Simulation summary

Crystal  Symmetry  Case  Method  Remark  A_iso(²⁹Si) [MHz]  Anisotropic HF interaction constant b for ²⁹Si (defined by A∥ = a + 2b) [MHz]
elemental silicon-I  -  substitutional C complexed with an interstitial N atom, charge 0, spin 1/2, about C1 symmetry, nucleus: Si with 4 Si at 2.36 to 2.44 Å, 5.74 Å from the atom with the most spin  DD-PBE0 on HSE06 geometries  the isotropic part lacks core polarization  -63.2  -4.80
4H-SiC  P63mc  vacancy of C, 4H polytype, charge +1, spin 1/2, on the quasi-cubic site of C, about Cs symmetry, nucleus: Si with 3 C at 1.86 to 1.91 Å, 3.04 Å from the atom with the most spin  r2SCAN on HSE06 geometries  the isotropic part lacks core polarization  -112  -13.8